Computed values

Q: What does r2SCAN give for Ti-doped Σ3 (111)[1-10] symmetric tilt grain boundary of fcc Cu (area per solute atom of 0.66 nm²) (remark: this method missed its lab check)?
A: The impurity segregation energy from substitutional solution in bulk copper, energetically most favourable site (negative if bound) is 0.01 eV.